Calculated properties

Q: What does r2SCAN give for HfZr2Ni3PdAs4 (Pm)?
A: The average Hf Bader charge is 1.70 e, the average Zr Bader charge is 1.60 e, the average Ni Bader charge is -0.17 e, the average Pd Bader charge is -0.62 e and the average As Bader charge is -0.95 e.

Q: What does r2SCAN+rVV10 give for C12H12N2O4 (P-1)?
A: The average C Bader charge is 0.43 e, the average H Bader charge is 0.22 e, the average O Bader charge is -1.26 e and the average N Bader charge is -1.37 e.

Q: What does r2SCAN give for Zr2Ag2GeSiAs2 (P-4m2)?
A: The average Zr Bader charge is 1.63 e, the average Ag Bader charge is 0.02 e, the average Ge Bader charge is -0.67 e, the average Si Bader charge is -0.56 e and the average As Bader charge is -1.04 e.

Task: estimate the r2SCAN+rVV10 result for Pd3P2S8 (P-3m1).
Answer: average Pd Bader charge 0.39 e, average P Bader charge 1.68 e and average S Bader charge -0.57 e

Q: What does r2SCAN give for Cr2CoPt9 (P4/mmm)?
A: The average Cr Bader charge is 1.19 e, the average Co Bader charge is 0.78 e and the average Pt Bader charge is -0.35 e.

Task: estimate the r2SCAN result for Mg2MnGaN4 (Pmn21).
Answer: average Mg Bader charge 1.70 e, average Mn Bader charge 1.66 e, average Ga Bader charge 1.63 e and average N Bader charge -1.67 e

Q: What does r2SCAN give for Sc2ZnAl3 (Pmm2)?
A: The average Sc Bader charge is 1.38 e, the average Zn Bader charge is -1.51 e and the average Al Bader charge is -0.42 e.

Q: What does r2SCAN give for Ba3Pd2Cu (Pnma)?
A: The average Ba Bader charge is 1.09 e, the average Pd Bader charge is -1.37 e and the average Cu Bader charge is -0.51 e.

Q: What does r2SCAN give for Hf2Zr8MnSb5 (I422)?
A: The average Hf Bader charge is 0.76 e, the average Zr Bader charge is 1.01 e, the average Mn Bader charge is -1.00 e and the average Sb Bader charge is -1.71 e.

Task: estimate the r2SCAN+rVV10 result for GaPaI6 (C2/m).
Answer: average Ga Bader charge 0.60 e, average Pa Bader charge 2.12 e and average I Bader charge -0.45 e

Task: estimate the r2SCAN result for Ca6Ag2AuN (P21/c).
Answer: average Ca Bader charge 1.33 e, average Ag Bader charge -1.95 e, average Au Bader charge -1.93 e and average N Bader charge -2.13 e

Q: What does r2SCAN give for Co3Ni (R-3m)?
A: The average Co Bader charge is 0.03 e and the average Ni Bader charge is -0.09 e.

Q: What does r2SCAN+rVV10 give for Ca3LaTe4 (I4/mmm)?
A: The average Ca Bader charge is 1.45 e, the average La Bader charge is 1.60 e and the average Te Bader charge is -1.48 e.

Task: estimate the r2SCAN result for Zr4CS (C2/m).
Answer: average Zr Bader charge 0.96 e, average C Bader charge -2.18 e and average S Bader charge -1.67 e

Q: What does r2SCAN give for TbPtP (P-6m2)?
A: The average Tb Bader charge is 1.78 e, the average Pt Bader charge is -1.10 e and the average P Bader charge is -0.68 e.

Q: What does r2SCAN give for Nb4Pt (C2/m)?
A: The average Nb Bader charge is 0.36 e and the average Pt Bader charge is -1.43 e.

Task: estimate the r2SCAN+rVV10 result for Cs4VTe4 (P42/nmc).
Answer: average Cs Bader charge 0.77 e, average V Bader charge 1.20 e and average Te Bader charge -1.07 e

Task: estimate the r2SCAN result for BaRhIrAs2 (I-4m2).
Answer: average Ba Bader charge 1.29 e, average Rh Bader charge -0.20 e, average Ir Bader charge -0.50 e and average As Bader charge -0.29 e

Task: estimate the r2SCAN+rVV10 result for Rb2TaSeCl5 (I4mm).
Answer: average Rb Bader charge 0.87 e, average Ta Bader charge 2.37 e, average Se Bader charge -0.77 e and average Cl Bader charge -0.67 e

Q: What does r2SCAN give for Fe2Rh7Pt2 (P-1)?
A: The average Fe Bader charge is 0.80 e, the average Rh Bader charge is -0.10 e and the average Pt Bader charge is -0.46 e.

Q: What does r2SCAN+rVV10 give for SrLaAgSe2S (Cmcm)?
A: The average Ag Bader charge is 0.15 e, the average Sr Bader charge is 1.55 e, the average La Bader charge is 1.83 e, the average Se Bader charge is -1.17 e and the average S Bader charge is -1.20 e.

Task: estimate the r2SCAN result for LaGaO3 (Pm-3m).
Answer: average La Bader charge 2.17 e, average Ga Bader charge 2.03 e and average O Bader charge -1.40 e

Q: What does r2SCAN+U give for Sr2Ti6O13 (C2/m)?
A: The average Sr Bader charge is 1.69 e, the average Ti Bader charge is 2.25 e and the average O Bader charge is -1.30 e.

Q: What does r2SCAN+rVV10 give for C16H32In2N4 (P-1)?
A: The average N Bader charge is -1.31 e, the average H Bader charge is -0.04 e, the average In Bader charge is 1.10 e and the average C Bader charge is 0.27 e.

Task: estimate the r2SCAN result for Ga2O(PO4) (P-1).
Answer: average Ga Bader charge 1.73 e, average P Bader charge 3.88 e and average O Bader charge -1.47 e

Task: estimate the r2SCAN+U result for Li5Ni3Sn2O10 (P-1).
Answer: average Li Bader charge 0.90 e, average Ni Bader charge 1.33 e, average Sn Bader charge 2.50 e and average O Bader charge -1.35 e

Q: What does r2SCAN+rVV10 give for ZrSe2 (I4/m)?
A: The average Zr Bader charge is 2.04 e and the average Se Bader charge is -1.02 e.

Task: estimate the r2SCAN+rVV10 result for Tl2Ga2Te3 (C2/m).
Answer: average Tl Bader charge 0.47 e, average Ga Bader charge 0.51 e and average Te Bader charge -0.65 e

Q: What does r2SCAN+rVV10 give for C7H11Cl4N2Sb (C2/c)?
A: The average N Bader charge is -1.32 e, the average H Bader charge is 0.12 e, the average Sb Bader charge is 1.69 e, the average C Bader charge is 0.31 e and the average Cl Bader charge is -0.63 e.

Task: estimate the r2SCAN result for Cu5Sb (Cmmm).
Answer: average Cu Bader charge 0.01 e and average Sb Bader charge -0.06 e

Task: estimate the r2SCAN+rVV10 result for BaPdS2 (Cmcm).
Answer: average Ba Bader charge 1.51 e, average Pd Bader charge 0.28 e and average S Bader charge -0.90 e

Task: estimate the r2SCAN+U result for V9O17 (P1).
Answer: average V Bader charge 2.16 e and average O Bader charge -1.15 e